First-principles data

Crystal, Space group, Case, Theory, Remark, Result
wurtzite GaN, P63mc, "Sc on Ga's site next to interstitial F, charge 0, spin 1/2, about Cs symmetry, nucleus: N with 4 Ga at 1.93 to 1.96 Å, 2.77 Å from the atom with the most spin", r2SCAN on HSE06 geometries, this charge is never the stable one; in a test radical the isotropic part was over 25% off the all-electron value, isotropic ¹⁴N hyperfine coupling a 15.0 MHz; axial ¹⁴N hyperfine coupling b (A∥ = a + 2b) 4.37 MHz
beta-Si3N4, -, "Bi replacing Si (BiSi), charge 0, spin 1/2, about Cs symmetry, nucleus: N with 2 Si at 1.70 Å and 1 Bi at 2.09 Å, 3.32 Å from the atom with the most spin", HSE06 hybrid DFT, this charge is never the stable one, isotropic ¹⁴N hyperfine coupling a 35.7 MHz; axial ¹⁴N hyperfine coupling b (A∥ = a + 2b) 4.84 MHz; quadrupole coupling eQVzz/h of ¹⁴N -2.61 MHz; field-gradient asymmetry η 0.28; net spin on the atom (in its Voronoi cell) 0.087 electrons; net s spin on the atom (in its PAW sphere) 0.012 electrons